crystal, symmetry, case, method, remark, result
NiTi3V2(PO4)6, "R3, rhombohedral", -, r2SCAN+U shifted to the HSE06 gap, -, 589 nm refractive index 1.49; direct absorption coefficient at 589 nm 6.6 per μm
In0.125Al0.375Ga0.5N/In0.1875Al0.8125N on ZnO(0001), -, -, HSE06+SOC, this method failed a lab check: barrier for holes, ΔEv (In0.125Al0.375Ga0.5N relative to In0.1875Al0.8125N) 0.168 eV
SrLaMgTaO6, "Pc, monoclinic", -, r2SCAN meta-GGA, -, polaronic electron mass 6.8 mₑ
GdRuIrSi2, "I-4m2, tetragonal", -, r2SCAN meta-GGA, -, electric field gradient Vzz at Ru 1.36 ×10²¹ V/m²
CoPd4Pt4, I4/mmm, -, r2SCAN+SOC, -, orbital moment per Pd atom (M ∥ c) 0.011 μ_B; orbital moment per Pt atom (M ∥ c) 0.113 μ_B; orbital magnetic moment of cobalt with spins along [110] 0.031 μ_B; orbital magnetic moment of palladium with spins along [110] 0.013 μ_B; orbital magnetic moment of platinum with spins along [110] 0.125 μ_B
RbSrMnBr5, "C2/c, monoclinic", -, r2SCAN+SOC, -, orbital moment μL of Mn for spins parallel to [1 0 0.29] 0.014 μ_B; Mn orbital moment for magnetization along the b axis 0.012 μ_B
Ba2V2O7, P-1, holes, r2SCAN+SOC, "The holes are so heavy that they may hop rather than move in bands, which the calculation assumes", highest power factor normalised by the relaxation time at 300 K 2.3 ×10¹⁰ W/(m K² s); highest power factor normalised by the relaxation time at 600 K 2.2 ×10¹⁰ W/(m K² s)
SrTiSi2O7, "Cmcm, orthorhombic", "neutral Si-site vacancy, Si-rich chemical potentials", r2SCAN meta-GGA, -, E_f 12.52 eV
V3PtC, "R-3m, rhombohedral", -, r2SCAN meta-GGA, -, V spin moment magnitude (with SOC) 0.65 μ_B
Y2RuIrGe2, Pmc21, -, r2SCAN meta-GGA, -, absolute value of the nuclear quadrupole coupling constant of iridium 165 MHz; highest Ir NQR frequency 83.8 MHz
Ti5WMn4, "P4/mmm, tetragonal", -, r2SCAN meta-GGA, -, K 83.7 GPa
PdPt2Cu, "R-3m, rhombohedral", -, r2SCAN meta-GGA, -, electric field gradient Vzz at Pt -4.27 ×10²¹ V/m²; electric field gradient asymmetry η at the platinum nucleus 0.00
Ag2O3, "Fdd2, orthorhombic", hole-type charge carriers, HSE06+SOC, -, 600 K Seebeck coefficient when doped to 1e+18 carriers per cubic centimeter 761 μV/K; 600 K Seebeck coefficient when doped to 1e+19 carriers per cubic centimeter 562 μV/K; 600 K Seebeck coefficient when doped to 1e+20 carriers per cubic centimeter 368 μV/K; 600 K Seebeck coefficient when doped to 1e+21 carriers per cubic centimeter 193 μV/K
La2GaN3, "C2/c, monoclinic", "N antisite on the Ga site, in equilibrium with the competing phases the host would decompose into", r2SCAN with HSE06 band edges, further charges may be stable, ΔEf(q = +3) with the Fermi energy at the VBM 1.94 eV; ΔEf(q = -1) with the Fermi energy at the VBM 6.17 eV; ΔEf(q = -2) with the Fermi energy at the VBM 7.42 eV
Ba2GeO4, P21/c, holes, r2SCAN+SOC, -, highest power factor normalised by the relaxation time at 600 K 8.8 ×10¹⁰ W/(m K² s); highest power factor normalised by the relaxation time at 900 K 11 ×10¹⁰ W/(m K² s)
Sc5Co2PdIn2, "P4/mbm, tetragonal", -, r2SCAN+SOC, -, MAE density 0.33 MJ/m³; magnetocrystalline anisotropy energy 0.20 meV per magnetic atom
interface between Ru and AlGaAs2(110), -, -, r2SCAN with HSE06 band edges, this method failed a lab check: a barrier's change between two contacts on one III–V crystal; this method failed a lab check: a barrier's change between two nitrides or other such compounds on Si or Ge, electron Schottky barrier 0.58 eV; hole Schottky barrier 1.16 eV
Ca5Ge2Sb, "I4/mcm, tetragonal", -, r2SCAN meta-GGA, -, number of electrons outside the atoms per formula unit 0.35
Mn0.25Cd0.75Se, "F-43m, cubic", chemically disordered alloy, r2SCAN+rVV10, -, E_mix 4.7 meV/atom; mixing enthalpy interaction parameter 0.050 eV per shared site; spin magnetisation per atom 0.00 μB per atom; relative volume of mixing ΔV_mix/V_Vegard 0.1 %
V5Ni4Pt, "P4/mmm, tetragonal", -, r2SCAN+SOC, -, MAE density 0.060 MJ/m³; magnetocrystalline anisotropy energy 0.0092 meV per magnetic atom
hexagonal RbMgF3, -, "S-for-F substitution, 12k site at (0.17, 0.33, 0.58)", r2SCAN with HSE06 band edges, further charges may be stable, (3+/2+) level relative to the valence band maximum 1.16 eV
C11H21AuCl4N2, Cmc21, -, r2SCAN+rVV10, -, electric field gradient Vzz at Au 7.94 ×10²¹ V/m²; electric field gradient asymmetry η at the gold nucleus 0.06; absolute value of the nuclear quadrupole coupling constant of gold 105 MHz; highest Au NQR frequency 52.5 MHz
TiSn7O16, "Immm, orthorhombic", "Sb-for-Sn substitution, 4j site at (0.5, 0, 0.38)", DD-RSH-CAM, further charges may be stable, (1+/0) level's depth below the conduction band minimum 0.65 eV
Ti4Co2In5, "P2/m, monoclinic", -, r2SCAN+SOC, -, orbital moment μL of Co for spins parallel to [0.41 0 1] 0.042 μ_B; orbital moment μL of Co for spins parallel to [1 0 −0.21] 0.034 μ_B
AgCrTiS4, Cm, -, r2SCAN+SOC, -, Cr orbital moment for magnetization along the b axis -0.017 μ_B; orbital moment μL of Cr for spins parallel to [1 0 0.09] -0.019 μ_B
IrZn3, "Pmmn, orthorhombic", -, r2SCAN meta-GGA, -, electric field gradient Vzz at Ir -4.52 ×10²¹ V/m²; electric field gradient asymmetry η at the iridium nucleus 0.45; absolute value of the nuclear quadrupole coupling constant of iridium 89.1 MHz; highest Ir NQR frequency 46.0 MHz
MoCrP, "Pnma, orthorhombic", -, r2SCAN meta-GGA, -, antiferromagnetic-to-paramagnetic transition temperature 454 K; molecular-field ordering temperature 606 K; Weiss temperature 139 K; bandwidth of the spin-wave dispersion 256 meV; spin-wave velocity vsw (maximum) 44 km/s; magnon velocity (minimum) 24 km/s
Li2RhPtCd2In2, P-4m2, -, r2SCAN meta-GGA, -, electric field gradient Vzz at Pt 0.98 ×10²¹ V/m²; electric field gradient asymmetry η at the platinum nucleus 0.00
Pb4Zr3TiO12, "P1, triclinic", Al-for-Ti substitution, r2SCAN with HSE06 band edges, -, number of unpaired electrons in the 0 charge state 1; number of unpaired electrons in the -1 charge state 0.00
Ca2ZrNi9, "R-3m, rhombohedral", -, r2SCAN+SOC, -, orbital moment per Zr atom (M ∥ c) -0.006 μ_B; orbital moment per Zr atom (M ∥ a) -0.007 μ_B
MgZn4Te5, P3m1, -, HSE06+SOC, -, "Sa (undoped, 900 K) -720 μV/K; intrinsic Seebeck coefficient along the c axis at 900 K -1034 μV/K"
PbAlIO6, "P312, trigonal", -, r2SCAN meta-GGA, -, 1D u_rms(Pb) at 298 K 0.096 angstrom; 1D u_rms(Al) at 298 K 0.072 angstrom; 1D u_rms(I) at 298 K 0.061 angstrom; 1D u_rms(O) at 298 K 0.085 angstrom